DFT results

An O atom (of a hydroxyl; neighbours Zn at 1.96 Å (which has 4 O), Zn at 2.01 Å (4 O); H at 0.967 Å; 0.97 Å from the defect) at interstitial H (charge -1; as a hydroxyl; nearest metals Zn at 2.4 Å, Zn at 2.4 Å, Ga at 2.7 Å, In at 3.0 Å and Zn at 3.4 Å) in amorphous InGaZnO4 of low density (5.24 g/cm³) was studied in LAK ΔSCF on r2SCAN geometries (remark: a learned potential made the glass; metals trap two of the electrons, and in HSE06 such forms are almost never as stable as charge +1; includes a lasting rearrangement of the glass; without the cell's charged background, about 0.2 eV higher per unit of positive charge), where its ΔBE(O 1s) relative to the O mean in the defect-free film equals 0.71 eV.

gaseous GaMe2(SMe) (name: (methanethiolato)dimethylgallium) was studied in binary-encounter-Bethe (BEB) theory on Hartree-Fock orbitals with an ωB97M-V threshold (remark: not checked against measurements), where its peak value of the total electron ionisation cross-section Q_ion equals 15.6 Å² and its electron impact energy at maximum σ_ion equals 70 eV.